{"formula": "sapphire (alumina)", "case": "F(O)–V(Al) complex, charge 0, spin 1, about C1 symmetry, nucleus: Al with 6 O at 1.85 to 1.99 Å, 1.86 Å from the atom with the most spin", "xc": "r2SCAN on HSE06 geometries", "remark": "the isotropic part lacks core polarization", "isotropic component of the aluminum-27 hyperfine interaction [MHz]": -9.69, "²⁷Al anisotropic hyperfine constant b (A∥ = a + 2b) [MHz]": 0.57}
{"formula": "wurtzite AlN", "sg": "P63mc", "case": "As on Al's site, charge -1, spin 1/2, about Cs symmetry, nucleus: Al with 4 N at 1.88 to 1.90 Å, 5.07 Å from the atom with the most spin, mean of 2 alike", "xc": "HSE", "remark": "this charge is never the stable one; the isotropic part lacks core polarization", "isotropic component of the aluminum-27 hyperfine interaction [MHz]": 10.1, "²⁷Al anisotropic hyperfine constant b (A∥ = a + 2b) [MHz]": 0.78}